First-principles data

compound; space group; case; method; remark; result
TaNbC2; No. 129; -; DFT (PBEsol); -; cell volume per atom 11.0 Å^3/atom
NiV2S4(010); No. 12; 6.3 Å film; DFT (LDA); doubtful: it includes the strain energy of another functional's geometry; surface energy γ 0.98 J/m2
Sc5Si2Sb; Fmmm; neutral Sc vacancy (4-fold site), 32-atom cell, from the pure elements; r2SCAN+SOC; doubtful: it includes the strain energy of another functional's geometry; E_f 1.55 eV
Sc2PTe2; No. 166; isolated sheet, 3 layers; rVV10; -; N(E) within ~0.2 eV of EF 0.527 states/eV per atom